Relaxed structures from a DFT study of these cases:
- tricarbonyl(trimethylenemethane)ruthenium adsorbed on a full inhibitor layer of 1,3-dimethylimidazol-2-ylidene (bound by IMe → C5H7N2* + ½ H2; 3.4 per nm²) on bare TiN(100)
- the reaction Ru(tmm)(CO)3 → Ru(tmm)(CO)2* + CO* (Ru(tmm)(CO)3 = tricarbonyl(trimethylenemethane)ruthenium) at a full inhibitor layer of 1,3-dimethylimidazol-2-ylidene (bound by IMe → C5H7N2* + ½ H2; 3.4 per nm²) on bare TiN(100)
- the reaction [C5H7N2]* + Ru(tmm)(CO)3 → [C5H7N2]Ru(tmm)(CO)2* + CO (Ru(tmm)(CO)3 = tricarbonyl(trimethylenemethane)ruthenium) at a full inhibitor layer of 1,3-dimethylimidazol-2-ylidene (bound by IMe → C5H7N2* + ½ H2; 3.4 per nm²) on bare TiN(100)
- tricarbonyl(trimethylenemethane)ruthenium adsorbed on a full inhibitor layer of 1,3-dimethylimidazol-2-ylidene (bound by IMe → C5H7N2* + ½ H2; 3.4 per nm²), less one molecule per cell, on bare TiN(100)
- the reaction Ru(tmm)(CO)3 → Ru(tmm)(CO)2* + CO* (Ru(tmm)(CO)3 = tricarbonyl(trimethylenemethane)ruthenium) at a full inhibitor layer of 1,3-dimethylimidazol-2-ylidene (bound by IMe → C5H7N2* + ½ H2; 3.4 per nm²), less one molecule per cell, on bare TiN(100)
- the reaction [C5H7N2]* + Ru(tmm)(CO)3 → [C5H7N2]Ru(tmm)(CO)2* + CO (Ru(tmm)(CO)3 = tricarbonyl(trimethylenemethane)ruthenium) at a full inhibitor layer of 1,3-dimethylimidazol-2-ylidene (bound by IMe → C5H7N2* + ½ H2; 3.4 per nm²), less one molecule per cell, on bare TiN(100)

They can include metastable forms and reference structures, such as a clean host or a free molecule. Learned potentials proposed many of the starting structures, and made any amorphous part.

A slab (C32H41N90O3RuTi80), relaxed in r2SCAN+rVV10 with the first 80 atoms held:
247
Lattice="13.3585 0 0 0 13.3585 0 0 0 27.5" pbc="T T F"
N 0 0 6
N 6.679 0 6
Ti 4.676 0.668 6
Ti 11.355 0.668 6
N 2.672 1.336 6
N 9.351 1.336 6
Ti 0.668 2.004 6
Ti 7.347 2.004 6
N 5.343 2.672 6
N 12.023 2.672 6
Ti 3.34 3.34 6
Ti 10.019 3.34 6
N 1.336 4.008 6
N 8.015 4.008 6
Ti 6.011 4.676 6
Ti 12.691 4.676 6
N 4.008 5.343 6
N 10.687 5.343 6
Ti 2.004 6.011 6
Ti 8.683 6.011 6
N 0 6.679 6
N 6.679 6.679 6
Ti 4.676 7.347 6
Ti 11.355 7.347 6
N 2.672 8.015 6
N 9.351 8.015 6
Ti 0.668 8.683 6
Ti 7.347 8.683 6
N 5.343 9.351 6
N 12.023 9.351 6
Ti 3.34 10.019 6
Ti 10.019 10.019 6
N 1.336 10.687 6
N 8.015 10.687 6
Ti 6.011 11.355 6
Ti 12.691 11.355 6
N 4.008 12.023 6
N 10.687 12.023 6
Ti 2.004 12.691 6
Ti 8.683 12.691 6
Ti 0 0 8.112
Ti 6.679 0 8.112
N 4.676 0.668 8.112
N 11.355 0.668 8.112
Ti 2.672 1.336 8.112
Ti 9.351 1.336 8.112
N 0.668 2.004 8.112
N 7.347 2.004 8.112
Ti 5.343 2.672 8.112
Ti 12.023 2.672 8.112
N 3.34 3.34 8.112
N 10.019 3.34 8.112
Ti 1.336 4.008 8.112
Ti 8.015 4.008 8.112
N 6.011 4.676 8.112
N 12.691 4.676 8.112
Ti 4.008 5.343 8.112
Ti 10.687 5.343 8.112
N 2.004 6.011 8.112
N 8.683 6.011 8.112
Ti 0 6.679 8.112
Ti 6.679 6.679 8.112
N 4.676 7.347 8.112
N 11.355 7.347 8.112
Ti 2.672 8.015 8.112
Ti 9.351 8.015 8.112
N 0.668 8.683 8.112
N 7.347 8.683 8.112
Ti 5.343 9.351 8.112
Ti 12.023 9.351 8.112
N 3.34 10.019 8.112
N 10.019 10.019 8.112
Ti 1.336 10.687 8.112
Ti 8.015 10.687 8.112
N 6.011 11.355 8.112
N 12.691 11.355 8.112
Ti 4.008 12.023 8.112
Ti 10.687 12.023 8.112
N 2.004 12.691 8.112
N 8.683 12.691 8.112
N 0.008 0.004 10.246
N 6.685 0.003 10.249
Ti 4.691 0.657 10.242
Ti 11.377 0.653 10.246
N 9.35 1.336 10.239
Ti 7.308 1.989 10.23
N 5.332 2.666 10.248
N 12.022 2.663 10.239
Ti 10.053 3.343 10.235
Ti 3.351 3.357 10.242
N 1.336 3.998 10.244
N 8.012 4.001 10.243
Ti 12.698 4.648 10.224
Ti 5.978 4.662 10.236
N 4.005 5.34 10.231
N 10.685 5.343 10.247
Ti 2.015 5.973 10.228
Ti 8.671 6.015 10.234
N 0.004 6.68 10.233
N 6.678 6.679 10.247
Ti 4.674 7.316 10.232
Ti 11.343 7.334 10.223
N 2.676 8.013 10.235
N 9.352 8.023 10.233
Ti 0.685 8.714 10.227
Ti 7.362 8.705 10.233
N 5.345 9.353 10.237
N 12.023 9.354 10.23
Ti 3.336 10.055 10.222
Ti 10.013 10.052 10.232
N 1.336 10.689 10.241
N 8.013 10.692 10.231
Ti 6.021 11.391 10.236
Ti 12.703 11.376 10.243
N 4.008 12.029 10.244
N 10.691 12.029 10.241
Ti 8.675 12.673 10.239
N 2.669 1.333 10.25
Ti 0.643 2.014 10.254
Ti 1.992 12.664 10.253
Ti 2.666 1.331 12.234
Ti 9.354 1.345 12.218
Ti 8.014 4.011 12.22
Ti 13.357 6.682 12.207
Ti 2.675 8.007 12.215
Ti 9.349 8.017 12.223
Ti 5.351 9.345 12.212
Ti 12.032 9.342 12.209
N 11.339 0.677 12.345
N 3.316 3.326 12.334
N 6.028 4.674 12.338
N 12.681 4.705 12.313
Ti 10.677 5.357 12.272
Ti 6.677 6.683 12.269
N 3.362 9.99 12.316
N 6.006 11.35 12.321
N 12.692 11.328 12.341
N 8.701 12.71 12.319
Ti 6.676 0 12.429
N 4.665 0.663 12.374
N 0.68 2.001 12.362
N 7.354 2.019 12.37
Ti 5.337 2.686 12.429
Ti 12.03 2.689 12.377
N 10.003 3.346 12.372
Ti 1.322 4.011 12.42
Ti 4.005 5.345 12.366
N 1.994 6.027 12.352
N 8.678 6.014 12.385
N 4.677 7.358 12.368
N 11.359 7.356 12.388
N 0.668 8.664 12.373
N 7.345 8.681 12.373
N 10.031 10.008 12.353
Ti 1.359 10.67 12.384
Ti 8.015 10.692 12.36
Ti 4.003 12.008 12.42
Ti 10.698 12.021 12.413
N 2.012 12.697 12.366
Ti 13.344 13.347 12.388
H 10.297 1.106 14.567
C 5.127 2.829 14.635
C 12.228 2.921 14.594
C 1.04 4.199 14.634
C 4.099 5.135 14.578
H 12.501 9.996 14.631
C 1.707 10.604 14.621
C 7.925 10.939 14.566
C 4.003 11.658 14.628
C 10.844 12.038 14.633
C 13.087 13.194 14.611
C 6.932 13.253 14.635
H 8.479 8.23 14.655
H 10.042 9.089 14.738
H 1.666 1.818 14.818
H 0.956 5.279 14.825
O 10.543 5.429 14.842
O 6.666 6.555 14.823
H 2.228 7.24 14.76
H 3.876 7.933 14.819
H 4.862 11.002 14.825
H 2.501 0.239 14.865
H 7.635 0.694 14.905
H 4.506 1.987 14.97
H 9.345 2.55 15.027
H 10.787 11.009 14.997
H 6.112 2.676 15.086
H 9.97 12.535 15.063
H 5.999 0.132 15.155
N 13.218 3.578 15.247
H 1.909 3.863 15.211
N 4.563 4.045 15.24
H 13.103 8.403 15.18
N 7.461 12.022 15.239
H 4.204 12.574 15.196
C 10.125 1.852 15.343
C 3.151 7.307 15.346
C 9.109 8.881 15.267
N 2.834 11.024 15.254
N 12.031 12.636 15.256
C 1.824 0.907 15.396
C 13.01 9.462 15.435
N 8.403 10.115 15.538
N 0.553 0.244 15.614
N 11.369 2.545 15.581
N 3.697 5.984 15.565
N 0.945 10.078 15.625
C 9.821 5.351 15.742
C 7.216 6.078 15.721
H 9.324 8.371 16.2
H 9.81 1.339 16.251
H 2.922 7.767 16.306
H 12.42 9.575 16.345
H 2.26 1.171 16.36
C 12.972 3.615 16.606
C 4.438 4.211 16.605
C 2.767 10.767 16.609
C 7.652 11.873 16.597
C 12.202 12.698 16.626
C 11.8 2.966 16.819
C 3.893 5.435 16.813
C 1.575 10.169 16.847
C 8.253 10.671 16.791
C 0.032 13.308 16.853
C 7.845 3.492 16.97
Ru 8.392 5.316 17.013
O 7.509 2.413 17.18
H 4.759 3.451 17.297
H 0.3 4.085 17.288
H 3.57 11.04 17.272
H 11.457 12.314 17.303
H 7.349 12.636 17.293
H 11.252 2.752 17.72
H 3.637 5.958 17.719
H 8.584 10.177 17.688
H 0.543 0.202 17.766
H 1.115 9.828 17.759
H 8.131 7.924 18.126
C 8.876 7.142 18.21
H 9.913 7.454 18.156
H 6.422 6.354 18.845
H 10.576 5.212 18.893
C 9.529 4.952 18.979
C 7.187 5.597 18.957
C 8.554 5.99 18.998
H 6.888 4.666 19.421
H 9.299 4.006 19.455

A slab (C32H41N90O3RuTi80), relaxed in r2SCAN+rVV10 with the first 80 atoms held:
247
Lattice="13.3585 0 0 0 13.3585 0 0 0 27.5" pbc="T T F"
N 0 0 6
N 6.679 0 6
Ti 4.676 0.668 6
Ti 11.355 0.668 6
N 2.672 1.336 6
N 9.351 1.336 6
Ti 0.668 2.004 6
Ti 7.347 2.004 6
N 5.343 2.672 6
N 12.023 2.672 6
Ti 3.34 3.34 6
Ti 10.019 3.34 6
N 1.336 4.008 6
N 8.015 4.008 6
Ti 6.011 4.676 6
Ti 12.691 4.676 6
N 4.008 5.343 6
N 10.687 5.343 6
Ti 2.004 6.011 6
Ti 8.683 6.011 6
N 0 6.679 6
N 6.679 6.679 6
Ti 4.676 7.347 6
Ti 11.355 7.347 6
N 2.672 8.015 6
N 9.351 8.015 6
Ti 0.668 8.683 6
Ti 7.347 8.683 6
N 5.343 9.351 6
N 12.023 9.351 6
Ti 3.34 10.019 6
Ti 10.019 10.019 6
N 1.336 10.687 6
N 8.015 10.687 6
Ti 6.011 11.355 6
Ti 12.691 11.355 6
N 4.008 12.023 6
N 10.687 12.023 6
Ti 2.004 12.691 6
Ti 8.683 12.691 6
Ti 0 0 8.112
Ti 6.679 0 8.112
N 4.676 0.668 8.112
N 11.355 0.668 8.112
Ti 2.672 1.336 8.112
Ti 9.351 1.336 8.112
N 0.668 2.004 8.112
N 7.347 2.004 8.112
Ti 5.343 2.672 8.112
Ti 12.023 2.672 8.112
N 3.34 3.34 8.112
N 10.019 3.34 8.112
Ti 1.336 4.008 8.112
Ti 8.015 4.008 8.112
N 6.011 4.676 8.112
N 12.691 4.676 8.112
Ti 4.008 5.343 8.112
Ti 10.687 5.343 8.112
N 2.004 6.011 8.112
N 8.683 6.011 8.112
Ti 0 6.679 8.112
Ti 6.679 6.679 8.112
N 4.676 7.347 8.112
N 11.355 7.347 8.112
Ti 2.672 8.015 8.112
Ti 9.351 8.015 8.112
N 0.668 8.683 8.112
N 7.347 8.683 8.112
Ti 5.343 9.351 8.112
Ti 12.023 9.351 8.112
N 3.34 10.019 8.112
N 10.019 10.019 8.112
Ti 1.336 10.687 8.112
Ti 8.015 10.687 8.112
N 6.011 11.355 8.112
N 12.691 11.355 8.112
Ti 4.008 12.023 8.112
Ti 10.687 12.023 8.112
N 2.004 12.691 8.112
N 8.683 12.691 8.112
N 0.006 0.003 10.249
Ti 4.69 0.659 10.244
Ti 11.378 0.653 10.248
N 9.349 1.335 10.24
Ti 7.309 1.987 10.231
N 12.023 2.663 10.238
Ti 10.053 3.338 10.232
Ti 3.351 3.358 10.247
N 1.337 3.998 10.245
N 8.013 4 10.242
Ti 12.699 4.648 10.225
Ti 5.976 4.653 10.227
N 4.005 5.339 10.235
N 10.689 5.342 10.243
Ti 2.018 5.972 10.231
Ti 8.679 6.012 10.222
N 0.006 6.68 10.233
N 6.678 6.68 10.239
Ti 4.665 7.318 10.227
Ti 11.345 7.34 10.222
N 2.675 8.013 10.235
N 9.353 8.024 10.23
Ti 0.687 8.713 10.229
Ti 7.365 8.714 10.224
N 5.344 9.354 10.236
N 12.024 9.355 10.232
Ti 3.335 10.055 10.222
Ti 10.013 10.051 10.233
N 1.335 10.689 10.242
N 8.012 10.694 10.231
Ti 6.018 11.393 10.237
Ti 12.702 11.375 10.245
N 4.006 12.03 10.246
N 10.69 12.028 10.242
Ti 8.675 12.672 10.241
N 6.684 0.003 10.25
N 2.668 1.333 10.253
Ti 0.643 2.013 10.257
N 5.332 2.664 10.251
Ti 1.99 12.664 10.256
Ti 2.666 1.329 12.237
Ti 9.353 1.343 12.218
Ti 8.016 4.012 12.218
Ti 6.683 6.683 12.218
Ti 13.357 6.682 12.208
Ti 2.676 8.005 12.217
Ti 9.35 8.017 12.221
Ti 5.35 9.345 12.209
Ti 12.028 9.342 12.213
N 3.32 3.327 12.343
N 6.034 4.68 12.34
N 12.681 4.706 12.313
Ti 10.676 5.359 12.254
N 3.361 9.989 12.315
N 6.004 11.35 12.319
N 12.69 11.327 12.343
N 8.699 12.709 12.322
Ti 6.675 0.002 12.426
N 4.665 0.663 12.377
N 11.336 0.677 12.35
N 0.679 2 12.364
N 7.356 2.02 12.373
Ti 5.34 2.686 12.432
Ti 12.024 2.694 12.375
N 10.004 3.35 12.373
Ti 1.325 4.011 12.42
Ti 4.02 5.35 12.375
N 1.997 6.026 12.36
N 8.676 6.017 12.399
N 4.686 7.358 12.374
N 11.358 7.352 12.39
N 0.668 8.663 12.372
N 7.344 8.676 12.369
N 10.027 10.004 12.359
Ti 1.358 10.668 12.386
Ti 8.014 10.692 12.36
Ti 4.003 12.007 12.422
Ti 10.692 12.018 12.414
N 2.01 12.696 12.37
Ti 13.337 13.346 12.395
H 10.232 1.077 14.604
C 12.225 2.907 14.59
C 1.046 4.169 14.631
C 4.14 5.14 14.6
H 8.243 8.178 14.634
C 1.707 10.587 14.623
C 7.868 10.923 14.567
C 4.006 11.637 14.629
C 10.825 12.006 14.635
C 13.07 13.162 14.62
C 6.928 13.257 14.638
C 5.147 2.823 14.652
H 12.492 9.975 14.652
H 1.65 1.759 14.82
H 0.936 5.244 14.837
H 2.172 7.214 14.842
H 3.826 7.886 14.783
H 9.858 8.92 14.835
H 4.86 10.97 14.81
H 2.505 0.193 14.9
H 7.666 0.669 14.902
H 4.545 1.967 14.985
H 9.38 2.588 15.038
O 10.637 5.49 15.042
H 10.752 10.969 14.98
H 6.135 2.694 15.111
H 9.956 12.506 15.075
H 6.003 0.173 15.153
N 13.248 3.509 15.247
H 1.927 3.846 15.196
H 13.113 8.378 15.161
N 7.396 12.002 15.24
H 4.22 12.542 15.211
N 4.546 4.022 15.258
C 8.875 8.778 15.295
N 2.837 11.002 15.255
N 12.021 12.582 15.261
C 1.812 0.859 15.414
C 10.117 1.851 15.364
C 3.129 7.284 15.37
C 13.015 9.431 15.438
N 8.245 10.055 15.545
N 0.546 0.186 15.626
N 11.4 2.476 15.586
N 3.682 5.962 15.587
N 0.951 10.049 15.625
H 7.182 5.91 15.751
C 10.162 5.523 16.087
H 8.99 8.247 16.232
H 9.78 1.378 16.287
H 7.779 3.602 16.304
H 2.968 7.77 16.33
H 2.23 1.145 16.379
H 12.436 9.52 16.358
C 13.064 3.445 16.614
C 4.309 4.138 16.613
C 2.777 10.731 16.607
C 7.48 11.804 16.603
C 12.211 12.599 16.631
C 11.897 2.788 16.828
C 3.763 5.362 16.824
C 7.246 6.156 16.807
C 1.587 10.129 16.845
C 8.02 10.575 16.802
C 0.043 13.204 16.861
H 6.867 7.131 17.092
H 4.573 3.353 17.3
H 0.427 3.855 17.3
C 7.838 3.885 17.348
H 3.584 10.997 17.269
H 11.479 12.187 17.305
H 7.148 12.553 17.301
H 11.405 2.482 17.733
H 3.447 5.856 17.727
H 8.264 10.038 17.702
H 0.565 0.07 17.775
C 7.196 5.093 17.759
Ru 9.217 5.618 17.762
H 1.133 9.778 17.756
H 7.934 3.072 18.058
C 9.803 7.34 18.319
O 10.151 8.371 18.69
C 10.447 4.719 18.913
C 7.435 5.478 19.116
H 7.069 6.438 19.457
O 11.144 4.199 19.66
H 7.518 4.705 19.871

A slab (C32H41N90O3RuTi80), relaxed in r2SCAN+rVV10 with the first 80 atoms held:
247
Lattice="13.3585 0 0 0 13.3585 0 0 0 27.5" pbc="T T F"
N 0 0 6
N 6.679 0 6
Ti 4.676 0.668 6
Ti 11.355 0.668 6
N 2.672 1.336 6
N 9.351 1.336 6
Ti 0.668 2.004 6
Ti 7.347 2.004 6
N 5.343 2.672 6
N 12.023 2.672 6
Ti 3.34 3.34 6
Ti 10.019 3.34 6
N 1.336 4.008 6
N 8.015 4.008 6
Ti 6.011 4.676 6
Ti 12.691 4.676 6
N 4.008 5.343 6
N 10.687 5.343 6
Ti 2.004 6.011 6
Ti 8.683 6.011 6
N 0 6.679 6
N 6.679 6.679 6
Ti 4.676 7.347 6
Ti 11.355 7.347 6
N 2.672 8.015 6
N 9.351 8.015 6
Ti 0.668 8.683 6
Ti 7.347 8.683 6
N 5.343 9.351 6
N 12.023 9.351 6
Ti 3.34 10.019 6
Ti 10.019 10.019 6
N 1.336 10.687 6
N 8.015 10.687 6
Ti 6.011 11.355 6
Ti 12.691 11.355 6
N 4.008 12.023 6
N 10.687 12.023 6
Ti 2.004 12.691 6
Ti 8.683 12.691 6
Ti 0 0 8.112
Ti 6.679 0 8.112
N 4.676 0.668 8.112
N 11.355 0.668 8.112
Ti 2.672 1.336 8.112
Ti 9.351 1.336 8.112
N 0.668 2.004 8.112
N 7.347 2.004 8.112
Ti 5.343 2.672 8.112
Ti 12.023 2.672 8.112
N 3.34 3.34 8.112
N 10.019 3.34 8.112
Ti 1.336 4.008 8.112
Ti 8.015 4.008 8.112
N 6.011 4.676 8.112
N 12.691 4.676 8.112
Ti 4.008 5.343 8.112
Ti 10.687 5.343 8.112
N 2.004 6.011 8.112
N 8.683 6.011 8.112
Ti 0 6.679 8.112
Ti 6.679 6.679 8.112
N 4.676 7.347 8.112
N 11.355 7.347 8.112
Ti 2.672 8.015 8.112
Ti 9.351 8.015 8.112
N 0.668 8.683 8.112
N 7.347 8.683 8.112
Ti 5.343 9.351 8.112
Ti 12.023 9.351 8.112
N 3.34 10.019 8.112
N 10.019 10.019 8.112
Ti 1.336 10.687 8.112
Ti 8.015 10.687 8.112
N 6.011 11.355 8.112
N 12.691 11.355 8.112
Ti 4.008 12.023 8.112
Ti 10.687 12.023 8.112
N 2.004 12.691 8.112
N 8.683 12.691 8.112
N 0.007 0.006 10.246
N 6.684 0.005 10.243
Ti 4.695 0.654 10.238
Ti 11.38 0.66 10.247
N 2.671 1.333 10.248
Ti 3.353 3.363 10.236
N 1.335 3.999 10.236
N 8.014 4.001 10.223
Ti 12.694 4.642 10.225
N 4.012 5.34 10.23
Ti 2.006 5.976 10.219
N 0.001 6.68 10.231
Ti 4.674 7.312 10.228
Ti 11.343 7.337 10.219
N 2.677 8.013 10.233
N 9.351 8.015 10.234
Ti 0.685 8.714 10.227
Ti 7.366 8.708 10.229
N 5.344 9.35 10.234
N 12.023 9.356 10.229
Ti 3.336 10.057 10.22
Ti 10.017 10.061 10.225
N 1.336 10.69 10.239
N 8.014 10.692 10.23
Ti 6.019 11.38 10.23
Ti 12.704 11.378 10.242
N 4.007 12.03 10.243
N 10.692 12.033 10.238
Ti 8.67 12.673 10.236
N 9.35 1.337 10.252
Ti 0.647 2.012 10.25
Ti 7.321 2.021 10.263
N 5.334 2.666 10.259
N 12.015 2.666 10.254
Ti 10.02 3.352 10.267
Ti 6.014 4.649 10.269
N 10.683 5.342 10.258
Ti 8.658 5.977 10.253
N 6.679 6.678 10.258
Ti 1.99 12.665 10.253
Ti 2.668 1.327 12.228
Ti 9.361 1.32 12.23
Ti -0.001 6.686 12.204
Ti 2.674 8.007 12.212
Ti 9.354 8.024 12.218
Ti 5.35 9.345 12.207
Ti 12.032 9.344 12.208
N 7.332 1.95 12.334
N 3.312 3.328 12.313
N 5.984 4.689 12.338
N 12.684 4.706 12.316
Ti 10.686 5.368 12.282
N 1.993 6.03 12.339
Ti 6.675 6.701 12.276
N 3.36 9.989 12.312
N 6.005 11.343 12.314
N 12.695 11.331 12.338
N 8.702 12.703 12.318
Ti 6.675 0 12.429
Ti 13.344 0.001 12.39
N 4.663 0.658 12.371
N 11.342 0.68 12.354
N 0.68 2.003 12.364
Ti 12.018 2.696 12.42
N 10.039 3.337 12.373
Ti 1.322 4.007 12.403
Ti 8 3.989 12.411
Ti 4.012 5.345 12.37
N 8.692 6.054 12.371
N 4.674 7.36 12.36
N 11.362 7.363 12.372
N 0.669 8.665 12.371
N 7.348 8.687 12.363
N 10.033 10.01 12.353
Ti 1.356 10.672 12.381
Ti 8.019 10.695 12.363
Ti 4.002 12.002 12.419
Ti 10.707 12.014 12.408
N 2.012 12.697 12.366
Ti 5.331 2.677 12.454
C 7.817 3.815 14.414
C 4.923 2.746 14.638
C 1.111 4.184 14.596
C 4.104 5.133 14.583
H 8.634 8.311 14.602
H 12.464 10.051 14.643
C 1.697 10.598 14.613
C 7.937 10.951 14.579
C 4.003 11.63 14.625
C 10.831 12.082 14.615
C 13.088 13.197 14.61
C 6.916 13.255 14.634
H 9.813 2.04 14.659
C 12.262 2.952 14.68
H 1.676 1.77 14.809
H 4.092 2.047 14.797
H 1.038 5.262 14.801
H 2.29 7.298 14.809
H 3.965 7.928 14.79
H 4.856 10.964 14.814
H 2.525 0.201 14.904
H 7.602 0.709 14.912
O 10.744 5.707 14.866
O 6.558 7.007 14.86
H 10.16 9.167 14.934
H 9.976 12.686 14.937
H 5.968 0.115 15.133
H 2.008 3.841 15.121
H 13.055 8.431 15.129
H 10.672 11.098 15.06
H 5.759 2.369 15.23
N 4.518 4.022 15.244
N 2.829 11 15.248
N 7.452 12.03 15.243
H 4.213 12.537 15.204
N 12.033 12.629 15.246
N 13.331 3.554 15.265
C 9.169 8.929 15.325
C 1.833 0.874 15.41
C 3.24 7.339 15.354
C 12.981 9.483 15.418
N 0.563 0.211 15.619
O 7.678 3.695 15.589
C 9.86 5.647 15.615
N 3.745 5.999 15.571
C 7.237 6.479 15.639
N 0.928 10.073 15.611
N 8.41 10.135 15.563
C 10.189 1.952 15.678
N 11.482 2.591 15.741
H 10.256 0.906 15.97
H 9.254 8.364 16.25
H 9.497 2.475 16.334
H 3.066 7.819 16.316
H 12.408 9.57 16.342
H 2.25 1.167 16.373
C 13.22 3.555 16.64
C 4.411 4.196 16.607
C 2.759 10.734 16.601
C 7.62 11.884 16.605
C 12.216 12.643 16.616
C 3.924 5.444 16.818
Ru 8.379 5.509 16.76
C 1.56 10.147 16.834
C 8.23 10.69 16.811
C 12.052 2.944 16.942
C 0.052 13.237 16.852
H 4.701 3.422 17.296
H 0.625 3.989 17.262
H 3.565 10.99 17.266
H 11.474 12.243 17.287
H 7.29 12.64 17.296
H 3.711 5.984 17.725
H 1.096 9.803 17.743
H 8.541 10.19 17.713
H 0.574 0.096 17.768
H 11.583 2.718 17.884
C 8.855 6.861 18.397
C 9.372 4.517 18.526
H 9.904 7.121 18.482
H 8.156 7.682 18.514
H 10.43 4.729 18.61
C 7.068 5.264 18.578
H 9.071 3.483 18.664
H 6.713 4.247 18.69
H 6.332 6.049 18.697
C 8.439 5.55 18.834
